Computed values

[GFN1-xTB (tight binding)] CdI2-type zirconium diselenide (remark: doubtful: it relaxed to a cell whose proportions differ from the given one's by over 8%): energy relative to the P42/nmc phase = -12.31 meV/atom